DFT results

With PBEsol, we obtain for BaPdZnGa (R3m) a ρλ figure of merit for basal-plane transport of 11.97 10⁻¹⁶ Ω m², a Poisson's ratio from the Hill-averaged bulk and shear moduli of 0.336, a polycrystalline P-wave velocity of 3.529 km s⁻¹, a shear sound speed (polycrystalline) of 1.753 km s⁻¹ and an elastic Debye temperature θ_D of 203.5 K.

Calculations on Ag2CdSnTe4 (I-42m) with PET-OMAD-S+D3(BJ) (machine-learned potential) yield a bulk elastic modulus of 49 GPa.

With WC, we obtain for BaZnSnSi2 (#119) a near-Fermi-level density of states (DOS, window half-width ≈ 0.2 eV) of 0.407 states/eV per atom.

With BLYP, we obtain for MgHfZn (#129) (remark: without LO-TO splitting) a highest Γ-point phonon frequency of 255 1/cm.

With r²SCAN, we obtain for ordered Mg0.5Cd0.5O (#122) a mean atomic volume of 13.8 Å^3/atom.

With r²SCAN+D3(BJ), we obtain for Sr2CaMgO4 (#119) a formation enthalpy of -2.95 eV/atom.

With PBEsol, we obtain for Mg2AsI (#160) an average electron effective mass of 0.35 mₑ.

Calculations on CuHg2AlSe2S2 (Fmm2) with PET-OMAD-S (machine-learned potential) yield a mean atomic volume of 23.0 Å^3/atom.

Calculations on Pd5AuIn2 (#139) with OFR2 (remark: doubtful: it includes the strain energy of another functional's geometry) yield a formation enthalpy of -0.45 eV/atom.

With r²SCAN+rVV10, we obtain for hexagonal Mn3Sn a formation enthalpy of -0.08 eV/atom.

With PBEsol, we obtain for CrNi3S4 (#215) a bulk elastic modulus of 67 GPa.

Calculations on BaGa4Ge3 (P4/mmm) with r²SCAN yield a mean atomic volume of 21.8 Å^3/atom.